Calculations on a (310)-oriented Mg2AgAl surface (space group Cmcm, orthorhombic) with r2SCAN yield an E_surf of 0.9 J m⁻².

Calculations on LaIn3S6 (space group P21/m) with DD-RSH-CAM with spin-orbit coupling yield a calculated energy by which the lowest direct gap exceeds the band gap with the DD-RSH-CAM functional of 0.05 eV.